Computed values

Nb2N3 (space group P-4m2), (001) surface by DFT (PBEsol) -> vacuum work function 5.35 eV